Computed values

Task: estimate the PBEsol result for MgZnSe2 [R-3m].
Answer: formation energy -0.81 eV per atom

Task: estimate the r2SCAN result for the Rh-Co-Pt-Al compound RhCoPtAl3 [P4mm].
Answer: DOS near EF (about ±0.2 eV) 0.301 states/eV per atom, spin polarization around the Fermi energy 25.40 % and maximum site-projected spin moment 1.062 μB

Q: What does PW91 give for the Sc-Os-In-Al compound Sc4Os2InAl [Pmmm]?
A: The formation energy is -0.53 eV per atom.

Q: What does PBEsol give for Si3GeO8 [Cmmm]?
A: The formation energy is -2.51 eV per atom.